Ca6CuSn2N [Fm-3m, no. 225], (311) surface plane by r²SCAN => surface energy 0.70 J/m²
orthorhombic MgSiN2 [Pna2_1, no. 33], (210) surface plane by r2SCAN+rVV10 (remark: may be polar) => surface energy 2.52 J/m²
Hg2Se [Cmcm, no. 63], (101) surface plane by r2SCAN+D4 => surface energy 0.35 J/m²
CaPtSi [P213], (221) surface by r²SCAN => surface energy 1.31 J/m²